atomic C adsorbed on Si-terminated tetragonal WSi2(112) by r2SCAN+rVV10//rev-vdW-DF2 (remark: the same calculation in rev-vdW-DF2 missed its lab check; the surface itself rearranges) → formation energy (against CH4(g) and H2(g)) 2.36 eV
interstitial H in amorphous In-Zn oxide (In:Zn = 1:5), mean over 4 sites with 1 In + 1 Zn around the site, Fermi level at the conduction band minimum, against ½H2 by HSE06 (remark: a learned potential made the glass; not checked against measurements) → formation energy (charge -1, counting only the hydride at -1) 1.29 eV